We ran DFT (r2SCAN) on tetragonal (P42/nmc) HfO2 with Sr on 3.12% of the cation sites and compensating vacancies on 1.56% of the O sites (clamped to the polar phase's (111) plane at +1% biaxial strain, in its own lowest orientation, one quasi-random Hf31SrO63 cell) (remark: not checked against measurements; the tetragonal cell is distorted, and is tetragonal only on average) and found that its smallest of the three pseudocubic lattice parameters is 5.104 angstrom, its intermediate pseudocubic lattice constant is 5.116 angstrom and its longest edge of the pseudocubic cell is 5.184 angstrom.